Computed values

According to r²SCAN+rVV10, Li₄Ba₃Sb₄ (Immm) has a distance between nearest antimony atoms of 2.83 Å, a distance between nearest lithium atoms of 2.95 Å, a distance between the nearest lithium and antimony atoms of 2.97 Å, a distance between the nearest barium and antimony atoms of 3.47 Å and a distance between the nearest lithium and barium atoms of 3.49 Å. At the r2SCAN meta-GGA level, Ca2Ir2Ga (Immm) shows a distance between the nearest iridium and gallium atoms of 2.54 Å and a distance between the nearest calcium and iridium atoms of 3.00 Å. According to r2SCAN meta-GGA, Pt₆Cu₃Al (P2₁/m) has a distance between the nearest platinum and copper atoms of 2.59 Å, a distance between the nearest platinum and aluminum atoms of 2.62 Å and a distance between nearest platinum atoms of 2.68 Å. At the r²SCAN+U level, TlCeCoF₆ (P-31c) shows a distance between the nearest cobalt and fluorine atoms of 2.06 Å, a distance between the nearest cerium and fluorine atoms of 2.32 Å and a distance between the nearest thallium and fluorine atoms of 2.78 Å. According to r2SCAN meta-GGA, Ta₂CrMn (Fm-3m) has a distance between the nearest tantalum and chromium atoms of 2.66 Å and a distance between the nearest tantalum and manganese atoms of 2.66 Å. According to r²SCAN+U+rVV10, C₅H₆MnN₂O₆ (P2₁/c) has a distance between the nearest oxygen and hydrogen atoms of 0.98 Å, a distance between the nearest nitrogen and hydrogen atoms of 1.02 Å, a distance between the nearest carbon and hydrogen atoms of 1.08 Å, a distance between the nearest carbon and oxygen atoms of 1.25 Å, a distance between nearest nitrogen atoms of 1.32 Å and a distance between the nearest carbon and nitrogen atoms of 1.34 Å. According to r²SCAN+rVV10, Cs₂Cd₃Br₈ (C2/m) has a distance between the nearest cadmium and bromine atoms of 2.74 Å and a distance between the nearest cesium and bromine atoms of 3.50 Å. At the r2SCAN meta-GGA level, CaPdTe (P6₃/mmc) shows a distance between the nearest palladium and tellurium atoms of 2.64 Å and a distance between the nearest calcium and palladium atoms of 3.31 Å. At the r2SCAN meta-GGA level, ScMgZr₂ (Pmm2) shows a distance between nearest zirconium atoms of 3.10 Å, a distance between the nearest scandium and zirconium atoms of 3.11 Å and a distance between the nearest magnesium and zirconium atoms of 3.18 Å. According to r2SCAN meta-GGA, Na₃AuH₄ (Pmn2₁) has a distance between the nearest gold and hydrogen atoms of 1.72 Å and a distance between the nearest sodium and hydrogen atoms of 2.19 Å. According to r2SCAN meta-GGA, Y₂InNpO₈ (Cmmm) has a distance between the nearest neptunium and oxygen atoms of 1.99 Å, a distance between the nearest indium and oxygen atoms of 2.03 Å and a distance between the nearest yttrium and oxygen atoms of 2.19 Å. According to r2SCAN meta-GGA, MgPdAuZn (Pmmm) has a distance between the nearest gold and zinc atoms of 2.74 Å and a distance between the nearest magnesium and palladium atoms of 2.74 Å.